First-principles data

Formula & Space group & Case & Theory & Result \\
\hline
MoNbS$_{4}$ & R3m & neutral sulfur vacancy defect (site 3 of 4), 24 atoms per supercell & GFN1-xTB (tight binding) & N(E) within ~0.4 eV of E$_{F}$ 0.589 states/eV per atom \\
rhombohedral BN & - & atomically thin sheet, 5-layer & LDA (VWN) & electron effective mass m* 0.49 m₀ \\
ordered SrSe$_{0.75}$S$_{0.25}$ & Pm$\bar{3}$m & - & PBE0@PBE & calculated widest band gap in the vicinity of the Fermi level 3.932 eV; calculated occupied-unoccupied gap 3.932 eV \\
Nb$_{2}$TaN$_{3}$(010) & Cm & t$_{film}$ = 5.9 Å & DFT (PBE) & N(E) within ~0.2 eV of E$_{F}$ 0.606 states/eV per atom \\